Computed values

## Bi solute at the Σ5(310)[001] STGB in fcc Cu, 0.81 nm² per solute atom
DFT-PBEsol results
remark: the same calculation in r2SCAN missed its lab check
segregation energy at the most stable site, relative to a substitutional site in bulk Cu (negative = favorable segregation): -1.60 eV